Relaxed structures from a DFT study of these cases:
- an Al vacancy with added 2 H near the interface of amorphous Al2O3 on amorphous InGaZnO4
- an Al vacancy near the interface of amorphous Al2O3 on amorphous InGaZnO4

They can include metastable forms and reference structures, such as a clean host or a free molecule. Learned potentials proposed many of the starting structures, and made any amorphous part.

A periodic cell (Al51Ga20H2In20O158Zn20, net moment 1 μB), relaxed in r2SCAN:
271
Lattice="11 0 0 0 11 0 0 0 25.6374" pbc="T T T"
O 7.599 9.477 0.236
Ga 8.303 3.729 0.318
O 0.291 9.913 0.253
In 2.586 3.943 0.5
Zn 6.919 0.234 0.676
Zn 3.566 0.531 0.68
O 5.733 7.177 0.668
Ga 5.71 5.291 1.085
O 8.987 5.309 1.077
In 3.599 7.51 1.085
O 1.408 7.713 1.129
In 9.431 9.091 1.086
O 5.876 3.218 1.184
In 10.966 6.133 1.156
O 3.855 5.382 1.321
O 3.094 2.194 1.635
O 9.075 2.645 1.625
Zn 10.98 2.877 1.647
O 3.37 9.793 1.584
O 0.406 0.958 1.759
Zn 1.495 9.639 1.844
O 0.936 4.452 2.173
O 5.813 0.283 2.327
O 9.671 7.511 2.528
Ga 5.832 2.1 2.585
O 8.834 10.552 2.561
O 6.414 5.538 2.876
Zn 8.463 5.779 2.937
Ga 10.409 0.294 3.149
O 4.349 7.695 3.093
Ga 2.869 2.01 3.433
Zn 8.877 2.827 3.539
O 0.438 9.704 3.498
In 4.334 9.881 3.47
O 1.103 6.695 3.684
O 7.171 2.052 3.858
O 4.619 2.671 3.893
Zn 5.005 4.687 3.989
Ga 1.349 4.849 3.964
Ga 10.777 7.945 3.953
O 2.939 0.339 4.138
O 9.345 4.531 4.243
Zn 2.918 7.103 4.271
In 6.081 7.328 4.305
In 7.471 10.923 4.254
O 1.651 2.98 4.357
O 10.105 1.445 4.548
O 6.089 9.399 4.455
O 3.216 5.168 4.568
O 7.965 6.904 5.024
Zn 1.639 10.162 5.025
O 3.007 8.822 5.117
Ga 5.713 2.397 5.523
Zn 0.113 2.877 5.647
O 6.169 4.21 5.557
O 10.694 8.092 5.743
O 8.815 10.12 5.673
O 0.827 4.868 5.87
O 6.623 0.909 6.024
In 8.302 4.99 5.959
O 5.074 6.79 6.112
In 2.767 4.023 6.368
O 4.112 2.315 6.571
Zn 0.314 6.507 6.719
In 8.736 8.232 6.65
O 0.903 10.723 6.737
In 9.828 0.51 6.798
In 3.925 8.287 6.924
Zn 2.732 0.885 7.074
O 9.694 2.633 7.08
O 1.471 2.515 7.18
O 4.167 10.377 7.327
Zn 5.641 5.345 7.352
O 9.438 6.249 7.375
O 1.791 7.626 7.577
In 6.39 10.813 7.743
O 7.427 4.458 7.791
O 7.007 8.775 7.754
Ga 0.848 9.228 7.858
O 3.964 4.492 8.046
O 8.407 0.428 8.407
O 10.128 8.924 8.443
In 8.018 2.583 8.549
Ga 4.334 2.683 8.543
O 6.011 1.91 8.654
In 0.19 3.087 8.77
Zn 8.527 5.559 9.02
O 4.183 8.283 9.031
O 3.282 1.141 9.078
Ga 3.864 10.178 9.239
O 10.9 1.078 9.341
O 5.892 6.038 9.258
O 1.939 9.725 9.349
Zn 2.237 7.573 9.553
In 6.301 8.1 9.59
O 9.405 3.874 9.669
O 5.667 10.404 9.821
Zn 1.597 0.531 9.99
O 1.588 3.977 10.002
Ga 9.944 7.983 10.052
O 8.31 7.093 10.206
Ga 4.598 5.238 10.265
In 9.344 0.283 10.443
O 4.424 3.373 10.402
O 0.441 6.991 10.366
Zn 5.962 1.315 10.553
O 7.889 1.789 10.675
O 3.145 6.379 10.749
Ga 2.744 3.063 11.175
O 9.736 9.421 11.255
O 2.073 1.431 11.598
In 1.085 5.401 11.595
In 9.022 3.163 11.746
O 6.006 8.24 11.722
O 3.533 9.331 11.79
Ga 4.252 7.458 11.932
O 5.322 5.788 12.009
Zn 7.386 6.533 12.035
O 5.222 1.013 12.264
O 10.888 3.711 12.278
Zn 5.312 10.082 12.361
O 10.052 1.045 12.471
O 2.698 4.261 12.569
O 8.041 4.801 12.59
Ga 0.854 1.245 12.935
Ga 9.887 9.055 13.061
Ga 2.386 9.158 13.246
O 8.431 7.819 13.31
O 0.609 8.336 13.341
Zn 4.27 4.86 13.441
O 3.283 7.363 13.483
O 0.434 5.676 13.635
Ga 5.867 1.948 13.653
O 7.729 2.22 13.686
O 1.546 10.769 13.806
O 5.738 3.747 13.92
Al 0.024 4.013 14.083
O 6.338 10.121 14.136
Al 7.628 4.058 14.161
O 0.833 2.42 14.308
Ga 7.157 8.504 14.424
O 9.572 10.102 14.54
Al 0.662 7.07 14.583
In 9.285 1.224 14.749
O 9.407 3.679 14.836
H 9.393 7.085 15.068
O 3.109 9.257 15.071
O 4.065 5.703 15.331
Al 3.627 7.527 15.31
O 5.762 7.553 15.328
O 5.306 1.448 15.388
O 7.296 5.173 15.458
O 10.17 7.413 15.557
Al 1.919 10.463 15.555
O 1.93 6.798 15.712
Al 6.198 10.948 15.729
O 3.026 3.392 15.789
O 0.645 4.263 15.981
Al 5.714 5.746 15.981
Al 1.383 2.5 16.054
Al 2.413 5.055 16.059
O 8.033 8.662 16.146
Al 9.766 9.161 16.092
O 7.834 0.458 16.204
O 2.229 0.983 16.282
O 0.473 9.695 16.331
Al 4.558 2.778 16.428
O 10.548 1.876 16.518
Al 9.831 3.572 16.669
H 9.27 6.027 16.824
O 5.536 9.748 16.844
O 5.562 4.143 16.957
Al 6.568 8.216 17.027
O 8.095 2.938 17.214
O 9.104 5.192 17.275
O 3.897 7.669 17.278
Al 7.288 4.524 17.391
O 6.588 6.44 17.499
O 2.724 10.169 17.725
Al 7.898 1.28 17.774
O 2.457 5.224 17.829
Al 4.174 9.306 17.849
O 4.266 1.882 17.91
O 1.553 2.584 18.042
Al 0.984 9.601 18.042
Al 2.627 1.04 18.133
Al 2.696 6.878 18.338
O 10.356 3.528 18.511
O 1.33 7.961 18.545
O 10.134 9.126 18.475
O 6.505 0.591 18.636
Al 10.894 1.798 18.622
Al 1.165 4.286 18.691
O 0.849 0.205 18.816
O 9.309 0.868 18.755
O 6.854 8.543 18.767
O 0.152 5.748 19.011
Al 7.233 6.78 19.191
O 7.5 4.776 19.259
Al 9.449 5.035 19.252
Al 10.684 7.461 19.284
O 8.973 6.849 19.385
Al 5.116 1.539 19.454
O 4.579 9.342 19.626
Al 9.47 10.341 19.631
Al 6.406 10.007 19.789
O 3.311 0.902 19.901
O 3.463 6.743 19.93
O 0.466 1.919 20.439
O 6.002 2.81 20.448
O 1.929 4.213 20.354
O 5.97 6.403 20.388
O 8.003 10.248 20.536
Al 1 0.2 20.698
Al 6.193 4.624 20.741
Al 4.863 7.775 20.747
O 2.093 9.753 20.847
O 5.559 0.368 20.863
Al 3.775 10.49 20.937
O 9.768 4.682 20.972
O 0.116 7.507 21.017
O 10.471 10.349 21.05
Al 2.977 5.473 21.052
Al 1.326 2.98 21.488
O 6.211 8.803 21.47
O 4.396 4.577 21.637
Al 6.601 1.663 21.811
Al 0.057 5.77 21.814
Al 1.691 8.185 21.784
O 3.629 8.218 22.018
O 1.823 6.284 22.124
Al 7.606 9.628 22.141
O 8.271 2.327 22.25
O 7.199 4.847 22.292
Al 8.864 4.164 22.404
O 1.014 0.471 22.518
O 2.717 2.446 22.515
O 0.473 3.976 22.641
O 3.879 10.917 22.759
Al 4.162 3.377 22.919
Al 10.623 10.241 22.853
O 6.992 0.107 23.013
O 9.077 9.078 22.983
O 5.625 2.401 23.127
O 9.809 5.946 23.101
Al 2.482 0.842 23.309
O 0.787 8.867 23.279
O 5.039 6.428 23.628
Al 4.167 7.901 23.647
Al 6.594 5.75 23.705
Al 5.358 10.82 23.744
Al 9.294 7.466 23.771
Al 8.707 1.7 23.869
O 10.012 0.52 24.178
O 9.324 3.528 24.198
O 7.595 7.16 24.193
Al 0.111 3.927 24.332
O 5.38 9.117 24.265
O 4.076 3.482 24.69
O 2.843 8.043 24.768
O 2.154 0.526 24.97
Al 5.727 2.648 25.022
Al 1.059 8.398 25.02
O 6.707 4.593 25.092
O 5.201 0.812 25.221
O 7.514 1.941 25.183
O 1.013 5.142 25.21
O 10.28 7.672 25.236
Al 6.583 8.214 25.212
O 0.581 2.568 25.353
Al 0.45 0.739 25.516

A periodic cell (Al51Ga20H2In20O158Zn20, net moment 1 μB), relaxed in r2SCAN:
271
Lattice="11 0 0 0 11 0 0 0 25.6374" pbc="T T T"
O 7.572 9.481 0.227
O 0.282 9.92 0.24
Ga 8.307 3.762 0.307
In 2.572 3.954 0.487
Zn 6.947 0.255 0.675
Zn 3.55 0.548 0.686
O 5.717 7.193 0.683
In 9.413 9.092 1.044
Ga 5.693 5.303 1.077
O 8.973 5.335 1.102
In 3.583 7.516 1.077
O 1.392 7.722 1.14
O 5.835 3.229 1.178
In 10.951 6.147 1.169
O 3.838 5.389 1.319
O 3.073 2.211 1.645
O 9.085 2.671 1.608
Zn 10.988 2.899 1.63
O 3.345 9.817 1.597
O 0.409 0.976 1.739
Zn 1.467 9.646 1.839
O 0.929 4.474 2.187
O 5.828 0.286 2.356
O 9.636 7.554 2.539
O 8.794 10.607 2.457
Ga 5.801 2.119 2.575
O 6.393 5.551 2.871
Zn 8.447 5.82 2.954
Ga 10.366 0.311 3.082
O 4.294 7.702 3.089
Ga 2.835 2.032 3.438
Zn 8.853 2.886 3.504
O 0.398 9.737 3.495
In 4.275 9.883 3.487
O 1.04 6.722 3.712
O 7.163 2.095 3.823
O 4.591 2.686 3.888
Zn 4.977 4.696 3.966
Ga 1.329 4.878 3.974
Ga 10.727 7.993 3.973
In 7.372 10.921 4.117
O 2.909 0.367 4.155
O 9.353 4.556 4.263
Zn 2.863 7.126 4.26
In 6.029 7.321 4.282
O 1.636 3.012 4.386
O 10.11 1.477 4.484
O 6.024 9.386 4.469
O 3.197 5.196 4.562
O 7.924 6.898 4.998
Zn 1.602 10.2 5.025
O 2.95 8.838 5.119
Ga 5.697 2.424 5.501
O 6.154 4.233 5.535
O 8.762 10.066 5.465
Zn 0.113 2.976 5.673
O 10.648 8.137 5.777
O 6.571 0.894 5.93
O 0.84 4.92 5.898
In 8.265 4.992 5.959
O 5.052 6.824 6.115
In 2.784 4.057 6.376
In 9.766 0.554 6.466
O 4.12 2.332 6.584
In 8.657 8.241 6.583
Zn 0.274 6.542 6.736
O 0.828 10.766 6.72
In 3.87 8.291 6.921
O 9.711 2.639 7.03
Zn 2.709 0.939 7.095
O 1.482 2.559 7.211
O 4.124 10.396 7.295
Zn 5.632 5.385 7.355
O 9.39 6.298 7.384
O 1.735 7.689 7.596
In 6.33 10.811 7.644
O 7.416 4.424 7.789
O 7.03 8.806 7.787
Ga 0.804 9.299 7.875
O 3.977 4.513 8.039
O 8.418 0.409 8.108
In 8.059 2.54 8.484
O 6.047 1.88 8.637
Ga 4.382 2.71 8.551
O 10.108 9.05 8.607
In 0.219 3.059 8.818
Zn 8.504 5.522 9.018
O 4.18 8.316 9.033
O 3.304 1.167 9.103
O 5.933 6.111 9.242
Ga 3.854 10.215 9.201
O 1.936 9.771 9.335
O 10.935 1.113 9.519
Zn 2.257 7.62 9.561
In 6.304 8.148 9.648
O 9.395 3.797 9.665
O 5.68 10.377 9.772
In 9.354 10.896 9.941
Zn 1.633 0.53 10.11
O 1.603 3.916 10.112
Ga 9.993 7.907 10.133
O 8.325 7.068 10.216
Ga 4.707 5.28 10.314
O 0.493 6.914 10.335
O 4.501 3.424 10.38
Zn 6.08 1.224 10.53
O 8.032 1.453 10.545
O 3.206 6.405 10.744
Ga 2.869 3.03 11.225
O 9.779 9.378 11.29
In 1.31 5.437 11.624
O 2.205 1.401 11.693
In 9.057 2.847 11.675
O 3.393 9.336 11.795
Ga 4.262 7.505 11.944
O 5.919 8.478 11.923
O 5.454 5.911 11.986
Zn 7.542 6.297 11.973
O 5.165 1.184 12.192
O 10.869 3.531 12.38
O 8.13 4.551 12.415
Zn 5.003 10.291 12.377
O 2.827 4.256 12.578
O 10.206 1.226 12.697
Ga 1.033 1.229 13.077
Ga 9.834 8.878 13.1
O 8.297 7.772 13.155
O 0.611 8.204 13.248
Ga 2.308 9.077 13.3
Zn 4.377 4.925 13.457
O 0.402 5.557 13.536
O 3.317 7.313 13.473
Ga 5.88 1.972 13.649
O 7.751 2.111 13.63
Ga 6.712 8.435 13.775
O 5.851 3.773 13.947
O 1.565 10.709 13.912
Al 7.705 3.966 14.028
O 6.234 10.186 14.045
Al 0.041 3.951 14.194
O 1.017 2.474 14.364
O 9.588 10.082 14.457
Al 0.567 6.956 14.572
In 9.31 1.175 14.794
O 9.379 3.616 14.868
O 7.433 5.426 15.068
O 3.128 9.201 15.078
O 5.801 7.594 15.213
Al 3.637 7.481 15.308
O 5.327 1.436 15.367
O 4.167 5.696 15.363
O 10.208 7.488 15.437
O 1.956 6.713 15.596
H 8.191 5.591 15.678
Al 2.015 10.439 15.676
Al 6.192 10.912 15.661
O 3.095 3.408 15.832
Al 5.843 5.732 15.937
Al 9.924 9.119 15.932
O 0.665 4.269 15.997
Al 1.436 2.515 16.113
Al 2.46 5.046 16.065
H 8.558 7.624 16.07
O 7.843 0.295 16.192
O 2.318 1.012 16.302
O 8.206 8.515 16.309
Al 4.617 2.76 16.419
O 0.491 9.801 16.398
O 10.563 1.873 16.52
Al 9.753 3.548 16.738
O 5.758 4.098 16.804
O 5.535 9.732 16.786
Al 6.56 8.232 16.95
O 8.043 2.712 17.279
O 8.869 5.035 17.263
O 3.907 7.656 17.262
O 6.568 6.467 17.413
Al 7.298 4.248 17.668
O 2.752 10.16 17.68
Al 7.906 1.068 17.79
O 2.49 5.219 17.832
Al 4.2 9.286 17.848
O 4.327 1.929 17.934
O 1.575 2.591 18.054
Al 0.985 9.596 18.102
Al 2.663 1.053 18.152
Al 2.722 6.869 18.345
O 10.362 3.493 18.525
O 1.374 7.95 18.537
Al 10.904 1.771 18.635
O 10.223 9.114 18.62
O 6.485 0.492 18.66
Al 1.152 4.301 18.667
O 6.791 8.536 18.729
O 0.918 0.221 18.844
O 9.342 0.778 18.767
O 0.128 5.75 18.902
Al 9.445 5.064 19.144
Al 7.203 6.782 19.135
O 8.936 6.838 19.347
Al 10.68 7.442 19.259
O 7.409 4.737 19.363
Al 5.134 1.506 19.482
O 4.556 9.33 19.638
Al 9.479 10.287 19.697
Al 6.392 9.961 19.816
O 3.359 0.888 19.893
O 3.457 6.736 19.947
O 1.895 4.238 20.353
O 5.955 6.414 20.373
O 0.461 1.916 20.455
O 5.981 2.795 20.475
O 7.994 10.194 20.556
Al 0.982 0.205 20.734
Al 6.155 4.636 20.786
Al 4.845 7.767 20.753
O 5.572 0.347 20.898
O 9.756 4.718 20.912
O 2.075 9.763 20.863
O 0.108 7.492 20.994
Al 3.768 10.475 20.954
Al 2.95 5.479 21.07
O 10.452 10.386 21.115
Al 1.301 3.001 21.485
O 6.191 8.793 21.491
O 4.383 4.587 21.65
Al 6.599 1.659 21.829
Al 0.037 5.793 21.776
Al 1.657 8.172 21.774
O 3.61 8.227 22.018
O 1.811 6.276 22.155
Al 7.588 9.62 22.169
O 8.268 2.34 22.256
O 7.188 4.851 22.311
Al 8.876 4.194 22.365
O 2.697 2.465 22.512
O 1.008 0.477 22.556
O 0.415 3.97 22.63
O 3.87 10.931 22.773
Al 4.151 3.377 22.92
Al 10.613 10.249 22.891
O 6.99 0.109 23.039
O 9.063 9.084 23.017
O 5.613 2.399 23.142
O 9.79 5.942 23.082
Al 2.479 0.863 23.319
O 0.768 8.859 23.284
O 5.033 6.441 23.648
Al 4.149 7.908 23.643
Al 6.589 5.757 23.714
Al 9.287 7.461 23.765
Al 5.349 10.83 23.757
Al 8.702 1.728 23.878
O 9.999 0.541 24.205
O 9.31 3.548 24.214
O 7.588 7.163 24.204
Al 0.094 3.951 24.326
O 5.358 9.124 24.268
O 4.063 3.485 24.69
O 2.832 8.05 24.775
O 2.153 0.545 24.98
Al 5.714 2.648 25.028
Al 1.048 8.395 25.016
O 6.7 4.612 25.11
O 5.196 0.815 25.244
O 7.503 1.957 25.192
O 0.994 5.16 25.217
O 10.272 7.663 25.236
Al 6.56 8.217 25.208
O 0.59 2.592 25.343
Al 0.444 0.756 25.503

A periodic cell (Al51Ga20H2In20O158Zn20, net moment 1 μB), relaxed in r2SCAN:
271
Lattice="11 0 0 0 11 0 0 0 25.6374" pbc="T T T"
O 7.585 9.483 0.239
Ga 8.292 3.745 0.325
O 0.284 9.929 0.265
In 2.572 3.957 0.506
Zn 6.926 0.246 0.685
Zn 3.552 0.544 0.697
O 5.719 7.184 0.667
Ga 5.7 5.301 1.086
O 8.98 5.322 1.085
In 3.589 7.518 1.088
O 1.4 7.726 1.137
In 9.421 9.101 1.083
O 5.867 3.229 1.185
In 10.957 6.147 1.165
O 3.846 5.391 1.324
O 3.092 2.209 1.643
O 9.075 2.656 1.619
O 3.365 9.805 1.593
Zn 10.978 2.899 1.654
O 0.408 0.981 1.766
Zn 1.49 9.647 1.854
O 0.937 4.473 2.173
O 5.827 0.288 2.347
O 9.667 7.528 2.533
O 8.825 10.585 2.522
Ga 5.823 2.112 2.583
O 6.415 5.549 2.868
Zn 8.462 5.803 2.949
Ga 10.401 0.301 3.137
O 4.343 7.701 3.088
Ga 2.864 2.02 3.44
Zn 8.875 2.851 3.531
O 0.428 9.718 3.501
In 4.313 9.882 3.486
O 1.099 6.712 3.689
O 7.174 2.078 3.845
O 4.616 2.681 3.893
Zn 5.011 4.696 3.978
Ga 1.353 4.869 3.966
Ga 10.77 7.96 3.962
O 2.925 0.351 4.148
O 9.376 4.542 4.241
In 7.44 10.924 4.201
O 1.641 3.001 4.345
Zn 2.92 7.109 4.273
In 6.077 7.334 4.302
O 10.115 1.456 4.537
O 6.069 9.401 4.462
O 3.224 5.175 4.559
O 7.97 6.906 5.004
Zn 1.63 10.162 5.039
O 3.002 8.829 5.112
Ga 5.736 2.417 5.508
O 6.186 4.231 5.539
Zn 0.134 2.93 5.644
O 8.817 10.095 5.578
O 10.699 8.109 5.753
O 0.861 4.901 5.886
O 6.627 0.909 5.984
In 8.318 4.998 5.951
O 5.057 6.803 6.097
In 2.804 4.051 6.373
In 9.837 0.53 6.643
O 4.149 2.337 6.573
In 8.746 8.243 6.642
Zn 0.33 6.534 6.74
O 0.89 10.726 6.739
In 3.909 8.294 6.928
O 9.736 2.645 7.049
Zn 2.749 0.905 7.081
O 1.515 2.534 7.159
Zn 5.666 5.364 7.328
O 4.157 10.389 7.314
O 9.444 6.264 7.36
O 1.786 7.671 7.593
O 7.028 8.786 7.735
In 6.387 10.815 7.694
O 7.459 4.43 7.776
Ga 0.832 9.27 7.916
O 3.994 4.507 8.058
O 8.451 0.41 8.274
In 8.081 2.56 8.505
Ga 4.394 2.688 8.532
O 10.129 8.929 8.541
O 6.071 1.908 8.631
In 0.244 3.065 8.756
Zn 8.543 5.548 8.995
O 4.202 8.297 9.028
O 3.322 1.164 9.081
O 5.937 6.075 9.206
Ga 3.882 10.189 9.235
O 10.986 1.065 9.301
O 1.957 9.748 9.379
Zn 2.256 7.583 9.562
In 6.343 8.122 9.584
O 9.459 3.859 9.653
O 5.701 10.418 9.768
O 1.633 3.909 10.046
Zn 1.653 0.561 10.052
In 9.414 0.084 10.211
Ga 4.652 5.263 10.211
O 8.329 7.034 10.225
Ga 9.982 7.905 10.158
O 0.482 6.888 10.328
O 4.526 3.394 10.377
Zn 6.067 1.287 10.524
O 8.018 1.659 10.606
O 3.188 6.377 10.741
Ga 2.889 3.05 11.181
O 9.759 9.342 11.297
In 1.203 5.354 11.586
O 2.249 1.418 11.655
In 9.058 3.083 11.662
O 6.025 8.327 11.689
O 3.538 9.357 11.758
O 5.381 5.801 11.945
Zn 7.332 6.346 11.939
Ga 4.333 7.476 11.886
O 10.309 0.668 12.229
O 5.287 1.036 12.226
O 10.96 3.36 12.343
Zn 5.321 10.113 12.304
O 2.74 4.207 12.599
O 8.138 4.684 12.561
Ga 0.859 1.506 12.816
Ga 10.592 9.882 12.936
O 0.706 8.328 13.226
Ga 2.45 9.105 13.23
Zn 4.327 4.893 13.422
O 8.099 7.481 13.394
O 0.329 5.587 13.497
O 3.433 7.383 13.466
Ga 5.927 1.899 13.661
O 7.814 2.126 13.686
O 1.338 10.729 13.71
O 5.813 3.715 13.831
H 8.791 7.133 14.005
Al 7.664 3.994 14.129
Al 10.972 3.957 14.116
O 6.244 10.133 14.159
O 0.643 2.277 14.433
Ga 7.012 8.501 14.417
O 9.524 10.161 14.426
Al 0.501 7.029 14.464
O 9.36 3.681 14.891
In 9.274 1.218 14.953
O 3.004 9.263 15.066
O 4.031 5.664 15.332
O 10.058 7.368 15.345
Al 3.56 7.507 15.297
O 5.29 1.469 15.391
O 5.678 7.55 15.398
O 7.177 5.056 15.467
O 1.864 6.738 15.528
Al 1.762 10.447 15.497
O 2.972 3.36 15.795
Al 9.72 9.008 15.797
Al 6.145 10.946 15.766
O 0.607 4.245 15.945
Al 2.356 5.046 16.011
Al 5.641 5.766 16.038
Al 1.341 2.477 16.113
O 7.958 8.735 16.086
O 7.76 0.482 16.27
O 2.149 0.93 16.28
O 0.329 9.712 16.329
Al 4.506 2.763 16.45
O 10.492 1.899 16.645
Al 9.795 3.614 16.715
H 9.26 6.028 16.679
O 5.471 9.748 16.875
O 5.506 4.142 17.006
Al 6.555 8.242 17.032
O 9.076 5.244 17.235
O 8.064 2.95 17.263
O 3.799 7.653 17.259
Al 7.256 4.527 17.419
O 6.584 6.441 17.499
Al 7.845 1.295 17.84
O 2.37 5.237 17.789
O 2.643 10.143 17.775
O 4.208 1.847 17.915
Al 4.096 9.286 17.852
Al 0.868 9.601 18.047
Al 2.559 0.995 18.149
O 1.524 2.587 18.053
Al 2.624 6.873 18.345
O 10.336 3.578 18.536
O 1.265 7.949 18.519
Al 10.841 1.816 18.646
O 6.449 0.59 18.669
Al 1.143 4.287 18.722
O 10.14 9.144 18.672
O 0.799 0.226 18.831
O 9.252 0.908 18.832
O 6.836 8.546 18.773
O 0.141 5.759 19.115
Al 7.212 6.79 19.203
O 7.483 4.781 19.27
Al 9.422 5.056 19.292
Al 10.644 7.493 19.329
O 8.945 6.848 19.431
Al 5.053 1.528 19.476
O 4.542 9.328 19.631
Al 9.432 10.38 19.705
Al 6.364 10.003 19.804
O 3.259 0.894 19.926
O 3.425 6.738 19.922
O 1.938 4.203 20.36
O 5.932 6.398 20.377
O 0.44 1.945 20.455
O 5.963 2.805 20.455
O 7.949 10.266 20.571
Al 0.968 0.22 20.72
Al 4.83 7.773 20.744
Al 6.159 4.623 20.75
O 5.506 0.36 20.886
O 2.044 9.755 20.87
O 9.733 4.673 21.005
Al 3.733 10.477 20.957
Al 2.958 5.478 21.061
O 0.086 7.512 21.065
O 10.422 10.42 21.122
Al 1.324 2.98 21.506
O 6.183 8.788 21.478
O 4.38 4.589 21.648
Al 6.569 1.65 21.821
Al 0.032 5.756 21.84
Al 1.666 8.2 21.813
O 3.602 8.222 22.02
O 1.801 6.293 22.126
Al 7.571 9.622 22.166
O 8.237 2.322 22.262
O 7.167 4.851 22.298
Al 8.819 4.149 22.42
O 1.004 0.503 22.543
O 2.716 2.455 22.528
O 0.484 3.996 22.65
O 3.851 10.907 22.783
Al 4.152 3.39 22.934
Al 10.604 10.27 22.895
O 6.958 0.105 23.029
O 9.052 9.085 23.005
O 5.606 2.404 23.139
O 9.797 5.948 23.131
Al 2.473 0.858 23.331
O 0.768 8.889 23.301
O 5.016 6.431 23.629
Al 4.152 7.908 23.65
Al 6.573 5.76 23.712
Al 9.278 7.473 23.785
Al 5.332 10.824 23.764
Al 8.689 1.706 23.883
O 9.995 0.533 24.207
O 9.31 3.53 24.195
O 7.576 7.167 24.196
Al 0.096 3.948 24.336
O 5.364 9.119 24.273
O 4.067 3.495 24.702
O 2.829 8.052 24.771
O 2.144 0.544 24.99
Al 5.713 2.651 25.032
Al 1.048 8.412 25.035
O 6.7 4.603 25.095
O 5.187 0.818 25.239
O 7.499 1.949 25.193
O 1.001 5.161 25.214
O 10.268 7.685 25.248
Al 6.57 8.223 25.219
O 0.573 2.589 25.356
Al 0.442 0.758 25.532
